- ZnCo₂Nb in Fm3̄m: DFT-r2SCAN mean atomic volume 13.0 A^3/atom
- GdCuMg₂B₈F₃₂ in P1̄: r2SCAN+rVV10 mean atomic volume 11.1 A^3/atom
- YIrW3Se12 in P312: HSE06+D3 mean atomic volume 36.6 A^3/atom
- Zn₁₂Ir₃Ru in P6̄m2: DFT-r2SCAN mean atomic volume 13.6 A^3/atom
- Ag2Ge13O24 in P2/m: DFT-r2SCAN mean atomic volume 10.2 A^3/atom
- Hg₃W₁₀Si₁₆ in I4/mmm: r2SCAN+rVV10 mean atomic volume 14.5 A^3/atom
- Na2SnGeP2 in Pmc21: r2SCAN+rVV10 mean atomic volume 23.2 A^3/atom
- Pt₆Ir₂Mo in P3̄1m: DFT-r2SCAN mean atomic volume 15.0 A^3/atom